Computed values

Within r²SCAN, an O atom (bonded to 1 In, 1 Ga and 1 Zn; 3.51 Å from the defect) at interstitial H (charge -1; as H on metal; nearest metals Ga at 1.7 Å, Zn at 1.8 Å, Ga at 2.7 Å, Ga at 3.1 Å and In at 3.2 Å) in amorphous mixed oxide of indium, gallium and zinc in the atomic proportions 2:3:1 (remark: such values missed their lab check; a learned potential made the glass; usually not the lowest form at this charge) is found to have a ¹⁷O quadrupolar coupling constant C_Q of 6.26 MHz and an asymmetry η_Q of the quadrupole coupling tensor of 0.51.

Within LAK on r2SCAN geometries, an O atom (bonded to 3 In at 2.12 to 2.21 Å) in amorphous mixed oxide of indium, gallium and zinc in the atomic proportions 4:1:1 (melt-quench model no. 6, without defects) (remark: such values missed their lab check; a learned potential made the glass) is found to have a ¹⁷O quadrupolar coupling constant C_Q of 2.04 MHz.

Within r²SCAN, an O atom (bonded to 2 In and 1 Ga; 3.11 Å from the defect) at an O vacancy (charge 0; the missing O was bonded to 1 In, 1 Ga and 1 Zn; nearest metals Zn at 1.6 Å, Ga at 1.6 Å, In at 2.2 Å, Ga at 3.2 Å and Ga at 3.7 Å) in amorphous mixed oxide of indium, gallium and zinc in the atomic proportions 3:2:1 (remark: such values missed their lab check; a learned potential made the glass) is found to have a ¹⁷O quadrupolar coupling constant C_Q of 4.33 MHz and an asymmetry η_Q of the quadrupole coupling tensor of 0.49.

Within HSE06 on r2SCAN geometries, an O atom (bonded to 3 Ga and 1 Zn; 3.12 Å from the defect) at an O vacancy holding one H (charge +1; as H on metal; the missing O was bonded to 1 In, 2 Ga and 1 Zn; nearest metals Ga at 1.8 Å, Zn at 2.1 Å, Ga at 2.3 Å, In at 2.4 Å and Ga at 3.5 Å) in amorphous mixed oxide of indium, gallium and zinc in the atomic proportions 1:4:1 (remark: such values missed their lab check; a learned potential made the glass) is found to have a ¹⁷O quadrupolar coupling constant C_Q of 3.40 MHz.